Computed values

We ran r²SCAN on HfMo2Si8Ti (Pm) ((100) in-plane biaxial strain of -0.8%) and found that its average volume per atom is 15 Å3/atom.